Calculated properties

## O in place of one Si atom 2.7 Å below the Si-terminated hexagonal MoSi2(10-11) surface, O relaxes off the site
rev-vdW-DF2 results
remark: this method missed its lab check on pure metals; metastable, as the impurity lies lower away from the site
incorporation energy of O in place of Si (vs. gaseous H2O less H2 for O, crystalline Si for the removed atom): 2.10 eV
E_seg (vs. equivalent site 4.5 Å deep, negative when this site is preferred): -0.83 eV

## one antimony atom incorporated on the silicon sublattice of CoSi at 3.0 Å below the Co/Si-terminated (100) face
RPBE on rescaled rev-vdW-DF2 geometries results
remark: the same calculation in rev-vdW-DF2 missed its lab check on pure metals; the clean slab may be magnetic
E_subst for Sb replacing Si, with μ(Sb) = E(SbH3, gas) − (3/2)E(H2, gas) and μ(Si) = E(solid Si) per atom: 1.51 eV

## P substituting for one Al atom in the top layer of Al/Co-terminated CoAl(110)
rev-vdW-DF2 results
remark: this method missed its lab check on pure metals
E_subst for P replacing Al, with μ(P) = E(PH3, gas) − (3/2)E(H2, gas) and μ(Al) = E(solid Al) per atom: -0.83 eV
E_seg (vs. equivalent site 4.1 Å deep, negative when this site is preferred): -0.99 eV

## TaSi2(10-12) slab containing one Si_Ta antisite defect 1.2 Å from its Si-terminated surface, Si relaxes off the site
BEEF-vdW on rescaled rev-vdW-DF2 geometries results
remark: the same calculation in rev-vdW-DF2 missed its lab check on pure metals
substitution energy of Si for Ta relative to bulk Si and bulk Ta: 2.36 eV
E_seg (vs. equivalent site 4.2 Å deep, negative when this site is preferred): -1.69 eV

## Si in place of one Ti atom 1.1 Å below the Si/Ti-terminated Ti5Si3(0001) surface
RPBE on rescaled rev-vdW-DF2 geometries results
remark: the same calculation in rev-vdW-DF2 missed its lab check on pure metals
substitution energy of Si for Ti relative to bulk Si and bulk Ti: 1.74 eV
E_seg (vs. equivalent site 3.8 Å deep, negative when this site is preferred): 0.11 eV

## germanium incorporated at one Si lattice site 1.4 Å beneath the NiSi2(111) surface (Si-terminated)
BEEF-vdW on rescaled rev-vdW-DF2 geometries results
remark: the same calculation in rev-vdW-DF2 missed its lab check on pure metals
substitution energy of Ge for Si relative to bulk Ge and bulk Si: 0.57 eV
E_seg (vs. equivalent site 4.6 Å deep, negative when this site is preferred): 0.12 eV

## Al-terminated Al3Ta(110) with one Al atom in the surface plane replaced by Ni
rev-vdW-DF2 results
remark: this method missed its lab check on pure metals
substitutional incorporation energy of Ni from its ferromagnetic elemental solid, with the displaced Al placed in solid Al: 0.45 eV
E_seg (vs. equivalent site 5.3 Å deep, negative when this site is preferred): 0.23 eV

## Ga_W defect 1.2 Å beneath the Si-terminated surface of tetragonal WSi2(112), Ga relaxes off the site
BEEF-vdW on rescaled rev-vdW-DF2 geometries results
remark: the same calculation in rev-vdW-DF2 missed its lab check on pure metals
E_subst for Ga replacing W, with μ(Ga) = E(GaH3, gas) − (3/2)E(H2, gas) and μ(W) = E(solid W) per atom: 0.84 eV
E_seg (vs. equivalent site 5.1 Å deep, negative when this site is preferred): -1.09 eV

## Ru_Ni defect 4.0 Å beneath the Ni/Si-terminated (111) surface of NiSi, axes b < a < c
rev-vdW-DF2 results
remark: this method missed its lab check on pure metals
Ru_Ni defect formation energy (μ_Ru from solid Ru, μ_Ni from ferromagnetic bulk Ni): 0.12 eV

## Mo(100) slab with a single In-for-Mo substitution at 4.6 Å depth
r2SCAN+rVV10 on rescaled rev-vdW-DF2 geometries results
remark: the same calculation in rev-vdW-DF2 missed its lab check on pure metals
E_subst for In replacing Mo, with μ(In) = E(InH3, gas) − (3/2)E(H2, gas) and μ(Mo) = E(solid Mo) per atom: -0.79 eV

## substitutional Ge at the Al site 5.5 Å below the Al-terminated γ-TiAl(110) surface, indices of the four-atom cell
RPBE on rescaled rev-vdW-DF2 geometries results
remark: the same calculation in rev-vdW-DF2 missed its lab check on pure metals
substitution energy of Ge for Al relative to bulk Ge and bulk Al: -0.15 eV

## Ir(111) slab with a single Pd-for-Ir substitution at 4.4 Å depth
BEEF-vdW on rescaled rev-vdW-DF2 geometries results
remark: the same calculation in rev-vdW-DF2 missed its lab check on pure metals
substitution energy of Pd for Ir relative to bulk Pd and bulk Ir: 0.48 eV

## P in place of one N atom 2.4 Å below the N-terminated ε-TaN(10-11) surface
rev-vdW-DF2 results
remark: this method missed its lab check on pure metals
substitution energy (P taken from gaseous PH3 minus 3/2 H2, N returned to gaseous NH3 minus 3/2 H2): 2.93 eV
E_seg (vs. equivalent site 4.8 Å deep, negative when this site is preferred): -0.21 eV

## I in place of one Si atom 0.3 Å below the Si-terminated C49-TiSi2(021) surface, axes a < c < b, I relaxes off the site
rev-vdW-DF2 results
remark: this method missed its lab check on pure metals; the real surface would probably be partly covered by its own adatoms
substitution energy of I for Si (I referenced to gas-phase HI minus ½ H2, Si to solid Si): -1.26 eV
E_seg (vs. equivalent site 5.1 Å deep, negative when this site is preferred): -4.22 eV

## As in place of one Si atom 2.7 Å below the Si-terminated IrSi(011) surface, axes b < a < c
r2SCAN+rVV10 on rescaled rev-vdW-DF2 geometries results
remark: the same calculation in rev-vdW-DF2 missed its lab check on pure metals
E_subst for As replacing Si, with μ(As) = E(AsH3, gas) − (3/2)E(H2, gas) and μ(Si) = E(solid Si) per atom: 0.57 eV

## one nickel atom incorporated on the rhodium sublattice of RhAl at 4.3 Å below the Al/Rh-terminated (110) face
rev-vdW-DF2 results
remark: this method missed its lab check on pure metals
substitutional incorporation energy of Ni from its ferromagnetic elemental solid, with the displaced Rh placed in solid Rh: 1.08 eV

## silver incorporated at one Al lattice site 5.8 Å beneath the RuAl(100) surface (Al-terminated)
BEEF-vdW on rescaled rev-vdW-DF2 geometries results
remark: the same calculation in rev-vdW-DF2 missed its lab check on pure metals
substitution energy of Ag for Al relative to bulk Ag and bulk Al: 3.58 eV

## W(110) slab with a single In-for-W substitution at 2.2 Å depth
r2SCAN+rVV10 on rescaled rev-vdW-DF2 geometries results
remark: the same calculation in rev-vdW-DF2 missed its lab check on pure metals
E_subst for In replacing W, with μ(In) = E(InH3, gas) − (3/2)E(H2, gas) and μ(W) = E(solid W) per atom: -0.01 eV
E_seg (vs. equivalent site 4.4 Å deep, negative when this site is preferred): 0.17 eV

## I substituting for one Ru atom 3.9 Å beneath the stepped Ru(10-15) surface
RPBE on rescaled rev-vdW-DF2 geometries results
remark: the same calculation in rev-vdW-DF2 missed its lab check on pure metals
substitution energy of I for Ru (I referenced to gas-phase HI minus ½ H2, Ru to solid Ru): 4.10 eV

## (100) face of palladium with one tantalum atom incorporated substitutionally in its first atomic layer
RPBE on rescaled rev-vdW-DF2 geometries results
remark: the same calculation in rev-vdW-DF2 missed its lab check on pure metals
substitution energy of Ta for Pd relative to bulk Ta and bulk Pd: -1.89 eV
E_seg (vs. equivalent site 3.9 Å deep, negative when this site is preferred): 1.12 eV

## Cu(110) slab with a single Ti-for-Cu substitution at 2.5 Å depth
r2SCAN+rVV10 on rescaled rev-vdW-DF2 geometries results
remark: the same calculation in rev-vdW-DF2 missed its lab check on pure metals
substitution energy of Ti for Cu relative to bulk Ti and bulk Cu: 0.04 eV
E_seg (vs. equivalent site 3.7 Å deep, negative when this site is preferred): -0.28 eV

## Si at an W site in a-W2C, mean over sites
PBEsol on r2SCAN geometries results
remark: not checked against measurements; a learned potential made the glass
E_sub (vs. bulk Si and bulk W): 0.46 eV

## Zn in place of one Sc atom 0.2 Å below the Al/Sc-terminated Al3Sc(111) surface
r2SCAN+rVV10 on rescaled rev-vdW-DF2 geometries results
remark: the same calculation in rev-vdW-DF2 missed its lab check on pure metals
substitution energy of Zn for Sc relative to bulk Zn and bulk Sc: 2.01 eV
E_seg (vs. equivalent site 4.9 Å deep, negative when this site is preferred): -0.98 eV

## silver incorporated at one Si lattice site 3.2 Å beneath the Mo3Si(110) surface (Si-terminated)
rev-vdW-DF2 results
remark: this method missed its lab check on pure metals
substitution energy of Ag for Si relative to bulk Ag and bulk Si: 2.47 eV

## Br in place of one N atom in the top plane of the TiN(100) surface, Br relaxes off the site
RPBE on rescaled rev-vdW-DF2 geometries results
remark: the same calculation in rev-vdW-DF2 missed its lab check on pure metals
substitution energy (Br taken from gaseous HBr minus ½ H2, N returned to gaseous NH3 minus 3/2 H2): -0.54 eV
E_seg (vs. equivalent site 4.3 Å deep, negative when this site is preferred): -6.88 eV

## Mg at an Ta site in a-Ta50Si20N30, mean over sites
r2SCAN results
remark: not checked against measurements; a learned potential made the glass
E_sub (vs. bulk Mg and bulk Ta): 0.79 eV

## W at an Ta site in a-Ru50Ta50, mean over sites
RPBE on r2SCAN geometries results
remark: not checked against measurements; a learned potential made the glass; only 2 sites gave a value
E_sub (vs. bulk W and bulk Ta): 0.67 eV

## Ag at an W site in a-W2C, mean over sites
PBEsol on r2SCAN geometries results
remark: not checked against measurements; a learned potential made the glass
E_sub (vs. bulk Ag and bulk W): 1.80 eV

## Cl in place of one Al atom 4.4 Å below the Al/Ir-terminated IrAl(110) surface
rev-vdW-DF2 results
remark: this method missed its lab check on pure metals
substitution energy of Cl for Al (Cl referenced to gas-phase HCl minus ½ H2, Al to solid Al): 6.91 eV

## Ag substituting for one Rh atom 2.2 Å beneath the stepped Rh(211) surface
r2SCAN+rVV10 on rescaled rev-vdW-DF2 geometries results
remark: the same calculation in rev-vdW-DF2 missed its lab check on pure metals; the slab may have a lower magnetic state
substitution energy of Ag for Rh relative to bulk Ag and bulk Rh: 0.97 eV
E_seg (vs. equivalent site 4.5 Å deep, negative when this site is preferred): -0.21 eV

## Zn in place of one Pt atom 4.0 Å below the Si-terminated PtSi(011) surface, axes b < a < c
BEEF-vdW on rescaled rev-vdW-DF2 geometries results
remark: the same calculation in rev-vdW-DF2 missed its lab check on pure metals
substitution energy of Zn for Pt relative to bulk Zn and bulk Pt: 2.04 eV

## Br in place of one Ta atom 2.2 Å below the Ta(110) surface
RPBE on rescaled rev-vdW-DF2 geometries results
remark: the same calculation in rev-vdW-DF2 missed its lab check on pure metals
substitution energy of Br for Ta (Br referenced to gas-phase HBr minus ½ H2, Ta to solid Ta): 3.27 eV
E_seg (vs. equivalent site 4.6 Å deep, negative when this site is preferred): 0.40 eV